First-principles data

Formula, Case, Method, Remark, "lg(r_net / s⁻¹) per site, competing pathways excluded, T = 150 °C", "lg(r_net / s⁻¹) per site, competing pathways excluded, T = 250 °C", "lg(r_net / s⁻¹) per site, competing pathways excluded, T = 350 °C", "lg(r_net / s⁻¹) per site, competing pathways excluded, T = 450 °C"
amorphous Al2O3 with 7.2 OH per nm², "reaction C6H5S* + H* → PhSH at a full inhibitor layer of benzenethiol (bound by PhSH + OH* → C6H5S* + H2O; 2.7 per nm²), 1.11 nm² cell", transition-state theory on r2SCAN+rVV10, this method missed its lab check on layers' densities and losses; one patch of a glass that a learned potential made; other bonds change too; the loss may only thin the layer; the reference surface relaxed to a lower form; the slab has a lower form, 9.0, 10.6, 11.4, 11.8